{"compound": "In2AlSb3", "space_group": "I-4m2", "method": "LDA", "bulk modulus [GPa]": 50}
{"compound": "tetragonal ordered MgS0.5Se0.5", "space_group": "P-4m2, #115", "system": "-1.6% [001] uniaxial strain", "method": "PBE0", "calculated minimum direct energy gap [eV]": 4.549}
{"compound": "cubic GaBi", "space_group": "Fm-3m, #225", "method": "PBE", "mean atomic volume [Å³ per atom]": 27}
{"compound": "trigonal AlIn2As3", "space_group": "P3m1, #156", "method": "MACE-MPA-0 (machine-learned potential)", "heat of formation [eV/atom]": -0.3}
{"compound": "MnS", "space_group": "Cmc21", "method": "PBEsol", "lattice parameter along the a axis [Å]": 3.815, "b [Å]": 6.420, "lattice constant c [Å]": 6.320, "volumetric mass density [g/cm^3]": 3.733, "average distance from each atom to its closest neighbor [Å]": 2.316, "minimum first-shell coordination distance d_min of Mn [Å]": 2.316, "measured": "MnS (Fm-3m): density 3990 kg/m³, or 3.99 g/cm³ (298 K)"}
{"compound": "GdScO3", "space_group": "P3m1", "method": "r²SCAN+rVV10", "average electron effective mass [m₀]": 1.01}
{"compound": "trigonal Sn3N4", "space_group": "P31c, #159", "method": "LDA", "remark": "doubtful: it includes the strain energy of another functional's geometry", "heat of formation [eV/atom]": 0.0}
{"compound": "trigonal ordered Cd0.5Zn0.5O", "space_group": "P3m1, #156", "system": "(0001)-plane biaxial strain: -1%", "method": "PBEsol", "strain energy E_s [meV atom⁻¹]": 1.300, "average in-plane stress (tensile positive) [GPa]": -1.371}
{"compound": "tetragonal SnHfSi2O8", "space_group": "I-4m2, #119", "method": "LDA", "average electron effective mass [m₀]": 0.45}
{"compound": "tetragonal CdCsSb", "space_group": "P4/nmm, #129", "method": "vdW-DF-cx", "mean atomic volume [Å³ per atom]": 36}
{"compound": "WMoN2", "space_group": "P-6m2", "method": "PET-MAD-S 1.6 (machine-learned potential)", "mean atomic volume [Å³ per atom]": 10}
{"compound": "Si2GeSn", "space_group": "Cm", "system": "-1% uniaxial strain along [100]", "method": "PBEsol", "d_max from Si to its first coordination shell [Å]": 2.590, "average transverse strain [%]": 0.299}